Q: What does PBEsol give for a single Al adatom at a B step (with a triangular microfacet), with W in every second site of its edge, of Al(111) (remark: the added element's arrangement is assumed)?
A: The energy at the step's foot relative to the terrace is -1.322 eV.

Q: What does RPBE give for a single Pt adatom at an A step (with a square microfacet) of Cu(111) (remark: the adatom is metastable, as it's lower once it enters or rearranges the surface)?
A: The energy at the step's foot relative to the terrace is -0.857 eV.

Task: estimate the r2SCAN+rVV10 result for a single Hf atom adsorbed at an A-type, square-microfaceted step of Pt(111) (remark: the adatom is metastable, as it's lower once it enters or rearranges the surface; the slab's magnetism may be an artefact).
Answer: energy at the step's foot relative to the terrace -1.602 eV

Q: What does RPBE give for a single Sn adatom at a B step (with a triangular microfacet) of Hf(0001) (remark: the program warned about an electronic state)?
A: The energy at the step's foot relative to the terrace is -0.572 eV.

Task: estimate the r2SCAN+rVV10 result for Ag adatom at a close-packed V(110) step (remark: the program warned about an electronic state).
Answer: energy at the step's foot relative to the terrace -0.218 eV

Q: What does r2SCAN+rVV10 give for a single Zr adatom at an A step (with a square microfacet) of Ir(111)?
A: The energy at the step's foot relative to the terrace is -1.448 eV.

Q: What does PBEsol give for Al/Rh(111) (single adatom, B step, triangular microfacet)?
A: The energy at the step's foot relative to the terrace is -0.927 eV.

Q: What does PBEsol give for Cu/Pd(111) (single adatom, B step, triangular microfacet) (remark: the program warned about an electronic state)?
A: The energy at the step's foot relative to the terrace is -0.728 eV.

Task: estimate the RPBE result for one adsorbed Ni atom at a close-packed step edge of Ni(100).
Answer: energy at the step's foot relative to the terrace -0.352 eV

Q: What does r2SCAN+rVV10 give for a single Mg adatom at a B step (with a triangular microfacet) of Ru(0001) (remark: the slab's magnetism may be an artefact)?
A: The energy at the step's foot relative to the terrace is -0.434 eV.

Task: estimate the r2SCAN+rVV10 result for Ru/Mg(0001) (single adatom, B step, triangular microfacet) (remark: the adatom is metastable, as it's lower once it enters or rearranges the surface; functionals disagree on its spin).
Answer: energy at the step's foot relative to the terrace -1.235 eV